Calculated properties

| formula | space group | method | shear modulus [GPa] | Young's modulus [GPa] | Poisson ratio | density [g/cm³] | hydrostatic bulk modulus [GPa] | universal anisotropy index |
|---|---|---|---|---|---|---|---|---|
| Fe5Rh3 | Cmmm | r2SCAN meta-GGA | 105 | 271 | 0.28 | 9.37 | 210 | 0.20 |
| La4MnOS6 | P63mc | r2SCAN meta-GGA | 29.7 | 78.6 | 0.32 | 5.06 | 73.2 | 0.23 |